DFT results

* Rb2MgCrF6 [I4/mmm]: r²SCAN+U formation energy -3.2 eV/atom
* C4HClN2S2 [P21/c]: r²SCAN+rVV10 formation energy 0.2 eV/atom
* LaTi2Sn [Cmcm]: r2SCAN formation energy -0.4 eV/atom
* Ir4La9Ru2 [P-3c1]: r2SCAN formation energy -0.6 eV/atom
* Bi2O6TiZn [I4mm]: r2SCAN formation energy -1.9 eV/atom
* Cs4MnF6 [R-3c]: r²SCAN+U formation energy -2.9 eV/atom
* V3O4F2 [P1]: r²SCAN+U formation energy -2.7 eV/atom
* Hf3RhIr2 [P4/mmm]: r2SCAN formation energy -0.9 eV/atom
* Al4CoNiY2 [Amm2]: r2SCAN formation energy -0.6 eV/atom
* Cu3Mn4O12 [Immm]: r²SCAN+U formation energy -1.3 eV/atom
* RbTlTcBr6 [C2/c]: r²SCAN+rVV10 formation energy -1.0 eV/atom
* Sc4NiCu [F-43m]: r2SCAN formation energy -0.3 eV/atom